First-principles data

[DFT (PBEsol)] IrMn₃Sc₂ (R3̄m, No. 166): D(E) averaged from about 0.2 eV below to about 0.2 eV above E_F = 1.201 states/eV per atom, spin polarisation of the electronic states near the Fermi level = 16.76 %, largest single-site spin moment (m_max) = 0.356 μB
[DFT (LDA)] LaIrGeN (P4/nmm): D(E) averaged from about 0.2 eV below to about 0.2 eV above E_F = 0.362 states/eV per atom
[HLE17] Al₂CuW₃ (P2/m, No. 10), at the lattice parameters of Ti₃CuAl₂: D(E) averaged from about 0.2 eV below to about 0.2 eV above E_F = 0.695 states/eV per atom
[MS-B86bl] CuO (P42/mmc), on the lattice of AgO: D(E) averaged from about 0.2 eV below to about 0.2 eV above E_F = 0.619 states/eV per atom, Fermi velocity averaged over the Fermi surface = 2.779 10⁵ m/s
[DFT (r2SCAN)] HfV2N (P4/nmm), on the lattice of HfTa2N (remark: doubtful): D(E) averaged from about 0.2 eV below to about 0.2 eV above E_F = 0.542 states/eV per atom, spin polarisation of the electronic states near the Fermi level = -4.16 %
[r2SCAN+rVV10] SrNiRuGe2 (I-4m2), -1.5% biaxial strain in the (001) plane: D(E) averaged from about 0.2 eV below to about 0.2 eV above E_F = 0.299 states/eV per atom, E(ε) − E(0) = 4.436 meV/atom, average in-plane stress (tensile positive) = -2.680 GPa
[OFR2] Ta₂WV₂ (R3̄m, No. 166), at the lattice parameters of V₂WMo₂: D(E) averaged from about 0.2 eV below to about 0.2 eV above E_F = 1.202 states/eV per atom
[hybrid DFT (HSE06)] AlZr₂Sc (I4/mmm, No. 139): D(E) averaged from about 0.2 eV below to about 0.2 eV above E_F = 1.007 states/eV per atom, Fermi velocity averaged over the Fermi surface = 3.767 10⁵ m/s